DFT results

Formula	Space group	System	Method	Remark	Result	lab value
CoNb3S6	P6_322	-	r²SCAN	-	mass density 5.04 g/cm³; formation energy with respect to competing phases -14 meV atom⁻¹; atomization energy per atom 5.38 eV/atom; N(EF) 0.37 per eV per atom	density 5.14 g/cm³ (X-ray)
ZnNiGeO4	Imma	ion: O, by: vacancy, directions: 3	r2SCAN+U (on a learned potential's structures, which DFT didn't relax again where its forces were small, with any size correction from that potential's own relaxations)	here with no correction for the supercell's size	activation barrier for oxygen vacancy migration in three dimensions 1.27 eV	-